Simulation summary

crystal  symmetry  theory  DOS at the Fermi level [per eV per atom]
Pd3In2Bi2  R-3m  r2SCAN+rVV10  0.39
Sc5HfN6  C2/m  r²SCAN  0.13
tetragonal TiNi9Sn2  P4/mmm  r²SCAN  0.39
hexagonal YCo6Sn6  P6/mmm  r²SCAN  0.60
trigonal YAu2Zn2Ga  P-3m1  r²SCAN  0.34
rhombohedral Sc3Cu2Al7  R-3m  r²SCAN  0.43
Sc4PdAl12  Im-3m  r²SCAN  0.26
orthorhombic Mg14TiCu  Amm2  r²SCAN  0.41
orthorhombic Ba7AsS5  Cmcm  r2SCAN+rVV10  0.22
Co3Ir  Pmmn  r²SCAN  0.76
orthorhombic ScRhIrZn  Pmmm  r²SCAN  0.36
trigonal ZrTi6Mo2  P-3m1  r²SCAN  1.11